First-principles data

[r2SCAN] BiScO4 (P2/c): density = 6.97 g/cc, signed distance to the hull of all other phases (positive above) = 23 meV atom⁻¹, cohesive energy of the solid = 5.08 eV atom⁻¹
[r2SCAN] ScInS3 (C2/m): density = 3.77 g/cc, signed distance to the hull of all other phases (positive above) = 61 meV atom⁻¹, cohesive energy of the solid = 4.48 eV atom⁻¹